a freestanding (101)-oriented tetragonal HfO2 (P42/nmc) thin film with a thickness of 5 cation layers (bare surfaces, 1 × 2 lateral supercell, indices for lattice parameters 3.6, 3.6 and 5.2 Å) was studied in PBEsol on r2SCAN+rVV10 geometries (remark: not checked against measurements), where its energy of the crystal that it was cut from relative to the bulk monoclinic (P21/c) phase equals 134.8 meV per cation.